Calculated properties

formula; system; method; remark; Et − Ev (+1/0), 4H-SiC [eV]
near-interface dangling-bond defect on a C atom bonded to three Si atoms, in SiO2 on the polar (0001)/(000-1) surfaces of 4H-SiC; 0.9 Å into the 4H-SiC from interface 2, the C face, (000-1), of 4H-SiC against SiO2; HSE06; "one site in one model; one charge is only metastable; this method failed its lab check"; -0.13